Computed values

Q: What does r2SCAN+rVV10 shifted to the HSE06 gap give for NbPCl10 in P-1, #2?
A: The refractive index at 589 nm (at 8° from b) is 2.05, the refractive index at 589 nm (at 25° from a) is 2.07 and the refractive index at 589 nm (at 18° from c) is 2.08.

Task: estimate the r2SCAN shifted to the HSE06 gap + SOC result for 12R-PbI2.
Answer: refractive index at 589 nm (across c) 3.07 and refractive index at 589 nm (along c) 2.80
Measurements on PbI2 (P-3m1) find a refractive index of 2.8 (at 589 nm, in the basal plane) and a refractive index of 2.13 (at 589 nm, along c).

Task: estimate the r2SCAN+rVV10 shifted to the HSE06 gap result for CuICl in P-1.
Answer: refractive index at 589 nm (at 39° from a) 2.24, refractive index at 589 nm (at 8° from c) 4.36 and refractive index at 589 nm (at 44° from b) 7.08

Q: What does r2SCAN shifted to the HSE06 gap give for Th2PuO6 in P-3m1, #164?
A: The refractive index at 589 nm (across c) is 2.17 and the refractive index at 589 nm (along c) is 2.12.

Q: What does r2SCAN shifted to the HSE06 gap give for Rb5Zr2F13 in C2/m, #12?
A: The refractive index at 589 nm (nearly perpendicular to the ab plane) is 1.45, the refractive index at 589 nm (at 10° from a) is 1.45 and the refractive index at 589 nm (along b) is 1.46.

Task: estimate the r2SCAN+rVV10 shifted to the HSE06 gap result for CsPb2PuBr8 in P2/m.
Answer: refractive index at 589 nm (at 25° from c) 1.82, refractive index at 589 nm (along b) 1.89 and refractive index at 589 nm (at 26° from a) 1.90

Task: estimate the r2SCAN shifted to the HSE06 gap result for Ba3Ge6O12N2 in P-3, #147.
Answer: refractive index at 589 nm (across c) 1.80 and refractive index at 589 nm (along c) 1.84

Q: What does r2SCAN shifted to the HSE06 gap give for Gd3RuO7 in Cmcm, #63?
A: The refractive index at 589 nm (along a) is 2.54, the refractive index at 589 nm (along b) is 2.48 and the refractive index at 589 nm (along c) is 2.47.

Task: estimate the r2SCAN shifted to the HSE06 gap result for Rb3TaBr2F6 in C2/m, #12.
Answer: refractive index at 589 nm (along a) 1.48, refractive index at 589 nm (along b) 1.49 and refractive index at 589 nm (along c) 1.50

Q: What does r2SCAN shifted to the HSE06 gap give for Ba4In6O13 in Iba2, #45?
A: The refractive index at 589 nm (along a) is 2.07, the refractive index at 589 nm (along b) is 2.14 and the refractive index at 589 nm (along c) is 2.08.

Q: What does r2SCAN+rVV10 shifted to the HSE06 gap give for Ba3GdLuS6 in R-3c?
A: The refractive index at 589 nm (across c) is 2.37 and the refractive index at 589 nm (along c) is 2.53.

Q: What does r2SCAN shifted to the HSE06 gap give for EuYF5 in C2/c?
A: The refractive index at 589 nm (at 15° from a) is 1.59, the refractive index at 589 nm (at 12° from c) is 1.60 and the refractive index at 589 nm (along b) is 1.61.

Q: What does r2SCAN+rVV10 shifted to the HSE06 gap give for SrMg2As2 in P-3m1, #164?
A: The refractive index at 589 nm (across c) is 3.11 and the refractive index at 589 nm (along c) is 3.17.

Task: estimate the r2SCAN shifted to the HSE06 gap result for ZnTaNbO6 in P-31c, #163.
Answer: refractive index at 589 nm (across c) 2.33 and refractive index at 589 nm (along c) 2.12

Q: What does r2SCAN shifted to the HSE06 gap give for FeSeS in Pmn21?
A: The refractive index at 589 nm (along a) is 3.87, the refractive index at 589 nm (along b) is 4.18 and the refractive index at 589 nm (along c) is 4.41.

Task: estimate the r2SCAN shifted to the HSE06 gap result for K2CuPdF6 in I4/mmm, #139.
Answer: refractive index at 589 nm (across c) 1.85 and refractive index at 589 nm (along c) 1.88

Task: estimate the r2SCAN+rVV10 shifted to the HSE06 gap result for C15H16N2O2 in P-1, #2.
Answer: refractive index at 589 nm (at 48° from b) 1.66, refractive index at 589 nm (at 24° from c) 1.71 and refractive index at 589 nm (at 22° from a) 1.93

Task: estimate the r2SCAN shifted to the HSE06 gap result for Li3Cr2TiS6 in C2/m, #12.
Answer: refractive index at 589 nm (at 37° from a) 2.67, refractive index at 589 nm (at 32° from b) 3.35 and refractive index at 589 nm (at 56° from a) 3.57

Task: estimate the r2SCAN shifted to the HSE06 gap result for CsNbWO6 in Imma, #74.
Answer: refractive index at 589 nm (along a) 2.26, refractive index at 589 nm (along b) 2.31 and refractive index at 589 nm (along c) 2.29

Q: What does r2SCAN+rVV10 shifted to the HSE06 gap give for K2BaSnTe4 in I-42m?
A: The refractive index at 589 nm (across c) is 2.98 and the refractive index at 589 nm (along c) is 3.01.

Task: estimate the r2SCAN shifted to the HSE06 gap result for Tb2Au5F21 in P-1, #2.
Answer: refractive index at 589 nm (at 41° from b) 1.64, refractive index at 589 nm (at 50° from b) 1.71 and refractive index at 589 nm (at 33° from a) 1.72

Q: What does r2SCAN shifted to the HSE06 gap give for Al2Te4O11 in P2_1/c, #14?
A: The refractive index at 589 nm (at 27° from a) is 1.98, the refractive index at 589 nm (along b) is 2.04 and the refractive index at 589 nm (at 17° from c) is 2.06.

Q: What does r2SCAN+rVV10 shifted to the HSE06 gap give for Cs2AgNbS4 in Fddd, #70?
A: The refractive index at 589 nm (along a) is 2.33, the refractive index at 589 nm (along b) is 2.23 and the refractive index at 589 nm (along c) is 2.20.